Calculated properties

We ran DFT-PBE on ε-TiH2 (I4/mmm) and found that its density ρ is 3.84 g/cm3, its energy above the convex hull of competing phases is -64 meV atom⁻¹, its cohesive energy E_c is 3.77 eV/atom and its electronic DOS g(E_F) is 0.35 per eV per atom. In the lab, TiH2 (I4/mmm) shows a density of 3.9 g/cm³ (tetragonal). In the lab, TiH2 (phase not stated) shows a cohesive energy of 3.59 eV per atom. We ran DFT (r2SCAN) on manganese orthosilicate (Mn2SiO4) (I-42d, tetragonal) and found that its density ρ is 3.92 g/cm3, its energy above the convex hull of competing phases is -13 meV atom⁻¹ and its cohesive energy E_c is 5.63 eV/atom. Experimentally, Mn2SiO4 (olivine, Pnma) has a density of 4.127 g/cm³ (X-ray cell). We ran r2SCAN+U on BaFeO2 (P4/mmm) and found that its density ρ is 5.91 g/cm3 and its energy above the convex hull of competing phases is 50 meV atom⁻¹. We ran DFT (r2SCAN) on Co2 Mn2 Zn1 (P4/m, tetragonal) and found that its density ρ is 7.91 g/cm3, its cohesive energy E_c is 3.57 eV/atom and its electronic DOS g(E_F) is 0.57 per eV per atom. We ran DFT (r2SCAN) on Be1 O3 Si1 (Cc, monoclinic) (nonmagnetic calculation) and found that its density ρ is 2.39 g/cm3 and its cohesive energy E_c is 6.30 eV/atom. We ran DFT-PBE on Au1 Ba1 In1 (Pnma, orthorhombic) and found that its density ρ is 8.41 g/cm3, its cohesive energy E_c is 3.05 eV/atom and its electronic DOS g(E_F) is 0.32 per eV per atom. We ran DFT (r2SCAN) on Au1 F2 Tl1 (I4/mcm, tetragonal) and found that its density ρ is 9.44 g/cm3 and its cohesive energy E_c is 3.08 eV/atom. We ran DFT (r2SCAN) on H1 La1 P1 Ru1 (P4/nmm, tetragonal) and found that its density ρ is 6.87 g/cm3, its cohesive energy E_c is 5.08 eV/atom and its electronic DOS g(E_F) is 0.44 per eV per atom. We ran DFT (r2SCAN) on Nb2 O8 U1 (Cmm2, orthorhombic) and found that its density ρ is 5.36 g/cm3, its energy above the convex hull of competing phases is 44 meV atom⁻¹ and its cohesive energy E_c is 6.70 eV/atom. When boron oxyfluoride (BOF) (P6_3, hexagonal) is calculated with r2SCAN+rVV10, the density ρ is 2.64 g/cm3, the energy above the convex hull of competing phases is 49 meV atom⁻¹ and the cohesive energy E_c is 6.07 eV/atom. We ran r2SCAN+U on cobalt metavanadate (CoV2O6) (I4/mmm, tetragonal) and found that its density ρ is 1.75 g/cm3 and its energy above the convex hull of competing phases is 39 meV atom⁻¹. When Au1 Bi1 S2 (R-3m, rhombohedral) is calculated with DFT (r2SCAN), the density ρ is 6.82 g/cm3, the energy above the convex hull of competing phases is 56 meV atom⁻¹ and the cohesive energy E_c is 3.16 eV/atom.